Simulation summary

Crystal	Space group	System	Functional	Remark	Surface energy [J/m^2]
Cu2InAlSe4	I-42m	(100) surface, 11.3 Å film	DFT (PBEsol)	-	0.71
chromium phosphide CrP	I41md	(100) slab, 7.5 Å film	DFT (PBEsol)	doubtful	2.63
beryllium zinc sulfide BeZnS2	Pmn21	(010) slab, 21.7 Å film	r2SCAN meta-GGA	-	0.62
NbCo6Al5	Cmmm	(010) surface, 18.3 Å film	HSE06 hybrid DFT	doubtful: it includes the strain energy of another functional's geometry	1.98
scandium rhodium silicide ScRh2Si2	I4/mmm	(100) slab, 3.9 Å film	DFT (PBEsol)	-	2.06
δ-PtBi2	-	(010) slab, 10.2 Å film	HSE06 hybrid DFT	doubtful: it includes the strain energy of another functional's geometry	0.67
Zr2PdSe6	C2/m	(001) surface, 10.1 Å film	r2SCAN meta-GGA	-	0.65
RhPtPd2Ga2 intermetallic	Pmc21	(110) slab, 3.6 Å film	PET-MAD-S 1.6 (machine-learned potential)	-	1.78